Calculated properties

| Compound | Space group | Case | Method | Result | measured |
|---|---|---|---|---|---|
| SnGeSiN4 | Pm | - | PET-OMAD-S+D3(BJ) (machine-learned potential) | softest optical mode frequency at q = 0 (negative if unstable) -37.67 1/cm | - |
| zinc-blende indium(III) phosphide | F-43m | +2.4% [001] uniaxial strain | PET-OMat-S+D3(BJ) (machine-learned potential) | softest optical mode frequency at q = 0 (negative if unstable) 292.0 1/cm | - |
| B20 cobalt monosilicide | P2_13 | biaxially strained by +1.5% in the (111) plane | GGA-PBEsol | softest optical mode frequency at q = 0 (negative if unstable) 195.8 1/cm | - |
| beta-tin | I4_1/amd | (001) biaxial strain, ε_∥ = +2%, ε_⊥ = 0 | GGA-PBEsol | softest optical mode frequency at q = 0 (negative if unstable) 37.46 1/cm | - |
| orthorhombic ReAg | Cmmm | - | GGA-PBE | softest optical mode frequency at q = 0 (negative if unstable) -39.60 1/cm | - |
| orthorhombic InGa2P3 | Imm2 | 2 GPa | GGA-PBEsol | softest optical mode frequency at q = 0 (negative if unstable) 73.13 1/cm; mean high-frequency relative permittivity 10.72; n_∞ (orientational average) 3.274 | - |
| hexagonal Zn2Cl3Br | P-6m2 | - | PBEsol+D3(BJ) | softest optical mode frequency at q = 0 (negative if unstable) -31.80 1/cm | - |
| cubic BeY3PS4 | P-43m | - | GGA-PBE | softest optical mode frequency at q = 0 (negative if unstable) 85.27 1/cm; mean high-frequency relative permittivity 7.737 | - |
| ZrHf3N4 | C2/m | - | PET-OMat-S (machine-learned potential) | softest optical mode frequency at q = 0 (negative if unstable) 114.1 1/cm | - |
| 3C-SiC | F-43m | -3% biaxial strain in the (001) plane, other dimensions held | MACE-MPA-0+D3(BJ) (machine-learned potential) | softest optical mode frequency at q = 0 (negative if unstable) 814.7 1/cm | - |
| 4H-germanium | - | biaxially strained by +1.2% in the (0001) plane | PET-OMat-S (machine-learned potential) | softest optical mode frequency at q = 0 (negative if unstable) 47.12 1/cm | - |
| rhombohedral InGa4Bi5 | R3m | - | PET-OMat-S (machine-learned potential) | softest optical mode frequency at q = 0 (negative if unstable) 17.69 1/cm | - |
| rhombohedral BiSb (bismuth antimonide) | R3m | +1.5% [0001] uniaxial strain | GGA-PBEsol | softest optical mode frequency at q = 0 (negative if unstable) 93.50 1/cm | - |
| hexagonal close-packed nickel | - | - | SevenNet-l3i5 (machine-learned potential) | softest optical mode frequency at q = 0 (negative if unstable) 141.8 1/cm | - |
| CaF2-type nickel disilicide | - | - | RPBE | softest optical mode frequency at q = 0 (negative if unstable) 301.4 1/cm | - |
| orthorhombic barium titanium oxide | - | biaxially strained by +0.75% in the (010) plane | GGA-PBEsol | softest optical mode frequency at q = 0 (negative if unstable) -131.7 1/cm; mean high-frequency relative permittivity 6.063; n_∞ (orientational average) 2.462 | unstrained BaTiO3 (P4mm): electronic permittivity 5.4; unstrained BaTiO3 (orthorhombic, Amm2): refractive index 2.395 (at 589 nm, least principal value) |
| tetragonal YSc2N3 | I4/mmm | - | PET-MAD-S 1.6 (machine-learned potential) | softest optical mode frequency at q = 0 (negative if unstable) 170.7 1/cm | - |
| GeSiO4 | Cmmm | +1.5% uniaxial strain along [100], other dimensions held | GGA-PBE | softest optical mode frequency at q = 0 (negative if unstable) 191.1 1/cm; mean high-frequency relative permittivity 3.978 | - |
| trigonal MgCdSeTe | P3m1 | - | GGA-PBEsol | softest optical mode frequency at q = 0 (negative if unstable) 35.08 1/cm | - |
| MgHg2N2 | P-3m1 | - | PW91 | softest optical mode frequency at q = 0 (negative if unstable) 60.74 1/cm | - |
| HfTeF2 | P4/mmm | -1% biaxial strain in the (001) plane | GGA-PBEsol | softest optical mode frequency at q = 0 (negative if unstable) -127.7 1/cm | - |
| AuCu3-type ScGa3 | - | - | GGA-PBEsol | softest optical mode frequency at q = 0 (negative if unstable) 146.4 1/cm | - |
| hexagonal WN2 (tungsten dinitride) | P-6m2 | ε = +2% along [1-100], all other strain components zero | GGA-PBE | softest optical mode frequency at q = 0 (negative if unstable) 537.3 1/cm; mean high-frequency relative permittivity 14.07; n_∞ (orientational average) 3.752 | - |
| trigonal GaVC2 | P3m1 | - | PET-OMat-S (machine-learned potential) | softest optical mode frequency at q = 0 (negative if unstable) 56.90 1/cm | - |